Calculated properties

Within r²SCAN, hexagonal Laves phase LaOs2 is found to have a volume-normalized absorption cross section of a small nanosphere in water (400–700 nm) of 11 μm²/μm³ and a volume-normalized absorption cross section of a small nanosphere in water (700–1350 nm) of 3.2 μm²/μm³.
Within r2SCAN+rVV10 shifted to the HSE06 gap, monoclinic C15H14BrN2O3V (space group Pc, monoclinic) is found to have an E_onset (direct absorption, α = 1/μm) of 3.38 eV, a calculated blueshift of the absorption onset from the bandgap of 0.02 eV, an E_onset (direct absorption, α = 10/μm) of 3.42 eV, a direct optical absorption coefficient α at λ = 589 nm of 0.00 per μm and an ideal solar cell efficiency η (thickness L = 0.5 μm, direct absorption) of 1.8 %.
Ca2AgAu7 (space group P-4m2) was studied in r²SCAN, where its ε″ (interband, 0.5 eV) equals 71, its ε″ (interband, 0.75 eV) equals 36, its ε″ (interband, 1 eV) equals 20, its ε″ (interband, 1.25 eV) equals 16, its ε″ (interband, 1.5 eV) equals 15 and its ε″ (interband, 2 eV) equals 9.2.
monoclinic Tl2AgCu2Br6 (space group C2/m, monoclinic) was studied in r2SCAN+rVV10, where its shortest Cu–Br distance equals 2.32 Å, its shortest Ag–Br distance equals 2.66 Å and its shortest Tl–Br distance equals 3.29 Å.
orthorhombic C4H6ClLiN2 (space group Pca21, orthorhombic) was studied in r2SCAN+rVV10, where its DOS effective mass md* of the conduction band equals 3.6 mₑ, its effective density of states in the conduction band at 300 K equals 1.7e+20 cm^-3, its energy separation to the next conduction band equals 0.01 eV, its mh* equals 3.0 mₑ, its m*_DOS,h equals 7.3 mₑ and its NV (300 K) equals 5e+20 cm^-3.
rhombohedral PdAlTe2 (space group R3m, rhombohedral) was studied in r2SCAN+rVV10, where its main component Vzz of the EFG tensor at Pd equals -2.24 ×10²¹ V/m², its electric field gradient asymmetry η at the palladium nucleus equals 0.01, its Pd quadrupolar coupling constant CQ (absolute value) equals 35.8 MHz, its highest Pd NQR frequency equals 10.7 MHz, its main component Vzz of the EFG tensor at Al equals 1.23 ×10²¹ V/m² and its electric field gradient asymmetry η at the aluminum nucleus equals 0.00.
Within r2SCAN+rVV10, trigonal LuTeI (space group P3m1, trigonal) is found to have an electron band mass of 0.60 mₑ.
monoclinic Ni6Si5 (space group P21/m, monoclinic) was studied in r²SCAN, where its average Bader volume of Ni equals 12.2 Å^3 and its average Bader volume of Si equals 11.7 Å^3.
Within r²SCAN, tetragonal Y5IrAg4 (space group P4/mmm, tetragonal) is found to have an electronic density of states N(EF) with SO coupling of 0.66 per eV per atom.
Within r2SCAN+rVV10, orthorhombic BaMnSnS4 (space group Fdd2, orthorhombic) is found to have an elastic constant C11 of 65.1 GPa, an elastic constant C12 of 24.7 GPa, an elastic constant C13 of 23.2 GPa, an elastic constant C22 of 48.1 GPa, an elastic constant C23 of 27.1 GPa and an elastic constant C33 of 74.6 GPa.
orthorhombic Cu2HgSiS4 (space group Pmn21, orthorhombic) was studied in r2SCAN shifted to the HSE06 gap, where its long-wavelength refractive index equals 2.67, its high-frequency dielectric constant ε∞ equals 7.12, its index of refraction at 589 nm equals 2.93, its birefringence Δn at long wavelengths equals 0.104, its birefringence Δn at 589 nm equals 0.200 and its E_onset (direct absorption, α = 1/μm) equals 1.74 eV.
Within r2SCAN+rVV10 shifted to the HSE06 gap, trigonal Sr2CdBr6 (space group P-3, trigonal) is found to have an E_onset (direct absorption, α = 1/μm) of 4.08 eV, a calculated blueshift of the absorption onset from the bandgap of 0.19 eV, an E_onset (direct absorption, α = 10/μm) of 4.50 eV, a direct optical absorption coefficient α at λ = 589 nm of 0.00 per μm and an ideal solar cell efficiency η (thickness L = 0.5 μm, direct absorption) of 0.0 %.
In8IrO8 (space group Fm-3m) was studied in r²SCAN, where its real part of the dielectric constant at a wavelength of 633 nm equals 4.4 and its imaginary relative permittivity (2nk) at 633 nm equals 1.7.
monoclinic Mg2Ti3O8 (space group C2/m, monoclinic) was studied in r²SCAN, where its energy offset between the first and second valence bands equals 0.23 eV.
monoclinic Rb5Hf2F13 (space group C2/m, monoclinic) was studied in r²SCAN, where its shortest Hf–F distance equals 2.04 Å and its shortest Rb–F distance equals 2.69 Å.
cubic Fe3Ir (space group Fm-3m, cubic) was studied in r²SCAN, where its Js equals 2.19 T and its degree of spin polarisation at the Fermi energy equals -19 %.